Calculations on Mo(C6H6)2 adsorbed on a full inhibitor layer of bis(dimethylamino)dimethylsilane (bound by SiMe2(NMe2)2 + H* → SiC4H12N* + C2H7N; 2.1 per nm²) on amorphous SiO2 surface with an OH density of 4.1 nm⁻² (1.45 nm² periodic slab, gas held at 10 Pa) with transition-state theory on optB88-vdW//r2SCAN+rVV10 (remark: not checked against measurements; a structure isn't fully relaxed; one patch of a glass that a learned potential made; the slab has a lower form; with estimated vibrations) yield a log10 of the equilibrium fractional coverage by the intact molecule, ignoring reactions (250 °C) of -3.7.
Calculations on Al lattice sites left vacant at random in tetragonal CuAl2 (copper dialuminide) [I4/mcm, no. 140] (4% of Al sites, equivalent to 2.9 per 100 total lattice sites) with DFT-PBEsol yield a typical distance from Cu to the nearest Cu of 2.39 Å, a typical distance from Cu to the nearest Al of 2.54 Å and a typical distance from Al to the nearest Al of 2.70 Å.
With HSE06 on r2SCAN geometries, we obtain for an In atom (with a share of the trapped electrons; neighbours O at 2.12, 2.19, 2.27, 2.34 and 2.37 Å; nearest metal Ga at 2.76 Å; 2.04 Å from the defect) at an O vacancy (charge 0; the missing O was bonded to 2 In and 1 Ga; nearest metals Ga at 1.1 Å, In at 2.0 Å, In at 3.0 Å, Zn at 3.2 Å and In at 3.6 Å) in InGaZnO4 quenched into the amorphous state at 270 K ps⁻¹ (remark: such values missed their lab check, which had only other elements; a learned potential made the glass; includes a lasting rearrangement of the glass) a quadrupole coupling C_Q of ¹¹⁵In of 291 MHz and a field-gradient asymmetry η of 0.42.
With transition-state theory on HSE06-D3(BJ)//r2SCAN+rVV10, we obtain for methoxo(methyl)bis(methylcyclopentadienyl)hafnium adsorbed on a full inhibitor layer of acetic acid (bound by AcOH + OH* → C2H3O2* + H2O; 6.7 per nm²) on amorphous HfO2 surface with an OH density of 6.7 nm⁻² (1.19 nm² periodic slab, gas held at 10 Pa) (remark: not checked against measurements; one patch of a glass that a learned potential made; with estimated vibrations) a log10 of the equilibrium fractional coverage by the intact molecule, ignoring reactions (250 °C) of -6.8.
With DFT-r2SCAN, we obtain for a Ga atom (bonded to 4 O; 3.84 Å from the defect) at interstitial H (charge +1; as a hydroxyl; nearest metals Ga at 2.4 Å, Zn at 2.6 Å, Zn at 2.8 Å, Ga at 2.8 Å and In at 3.0 Å) in amorphous In-Ga-Zn oxide (In:Ga:Zn = 1:1:2) (remark: not checked against measurements; a learned potential made the glass; without the cell's charged background, about 0.2 eV higher per unit of positive charge; with the core hole its sign may differ) an initial-state Ga 1s binding-energy shift (relative to its element's mean in the defect-free film) of -0.14 eV and an initial-state Ga 1s binding-energy shift (relative to the same atom without the defect) of 0.14 eV.
With DFT-r2SCAN, we obtain for an O vacancy near the interface of monoclinic HfO2(001) on amorphous SiO2 (0.5 Å into the monoclinic HfO2 from interface 2, at a site bonded to 2 Hf + 1 Si, Fermi level at the VBM of monoclinic HfO2, against O2 molecules) (remark: one site in one model; not checked against measurements) a formation energy (charge 0) of 6.23 eV, a formation energy (charge -1) of 10.61 eV and a formation energy (charge -2) of 15.57 eV.
Calculations on a Ti interstitial defect (Ti_i) in α-quartz germanium dioxide with r2SCAN with HSE06 band edges (remark: a lower state may be missing; an unsure finite-size correction) yield a zero phonon line (electron capture at charge +4) of 3.79 eV, a relaxation energy (electron capture at charge +4) of 0.85 eV, a mean phonon energy (electron capture at charge +4) of 69 meV, a lower bound on the Huang Rhys factor (electron capture at charge +4) of 12.3, a classical barrier to nonradiative capture (electron capture at charge +4) of 2.52 eV and an emission width at 300 K (electron capture at charge +4) of 0.61 eV.
With scalar-relativistic PBE0, we obtain for an isolated neutral Sc–Ru atom pair (lowest potential curve found, separated-atom asymptote set to zero) (remark: not checked against measurements) an interaction energy (0.25 Å apart) of 9593.9 eV, an interaction energy (0.3 Å apart) of 6396.1 eV, an interaction energy (0.35 Å apart) of 4307.7 eV, an interaction energy (0.4 Å apart) of 2994.8 eV, an interaction energy (0.45 Å apart) of 2154.2 eV and an interaction energy (0.5 Å apart) of 1586.1 eV.